DFT results

DFT (PBEsol) run on YHf₂N₃ [P3̄m1], -2% axial strain in the [0001] direction finished: volume = 12.1 Å^3/atom